Calculated properties

Crystal  Space group  System  Functional  Remark  Result
Ta4Re2MoIr  Pmmm  -  WC  -  density of states within about 0.4 eV of the Fermi level 0.511 states/eV per atom
ullmannite nickel antimonide sulfide  -  -  r²SCAN  -  density of states within about 0.4 eV of the Fermi level 0.453 states/eV per atom
Al4Ga4N7As  Cm, No. 8  substitutional silicon impurity at the aluminum site (Si_Al) (site 1 of 4), 1-in-8 replacement  PBEsol  -  density of states within about 0.4 eV of the Fermi level 0.104 states/eV per atom
Pd4Ag5Sn3  P3m1  In substituting for Sn (next to 6 Ag and 6 Sn), 1 in 12  HSE06  -  density of states within about 0.4 eV of the Fermi level 0.280 states/eV per atom
niobium manganese phosphide NbMn4P2  P42/mnm, No. 136  (001) surface plane, 5.4 Å thick  PBEsol  -  density of states within about 0.4 eV of the Fermi level 1.235 states/eV per atom
Co2CaB2N  I4/mmm, No. 139  -  PBEsol  -  density of states within about 0.4 eV of the Fermi level 0.701 states/eV per atom; spin polarisation near the Fermi level -15.82 %; largest spin moment on one atom 0.174 μB
triiron tetraoxide (Fe3O4)  Amm2, No. 38  substitutional bismuth impurity at the iron site (Bi_Fe) (site 1 of 2), 1-in-18 replacement  PBEsol  doubtful: it relaxed to a cell whose proportions differ from the given one's by over 8%  density of states within about 0.4 eV of the Fermi level 0.578 states/eV per atom; spin polarisation near the Fermi level -6.98 %; net spin moment of the cell 5.168 μB; largest spin moment on one atom 3.520 μB
Sn2TaSSe5  P3m1, No. 156  neutral sulfur on the selenium site (S_Se) (site 2 of 5), cell size N_atoms = 36  rVV10  -  density of states within about 0.4 eV of the Fermi level 0.282 states/eV per atom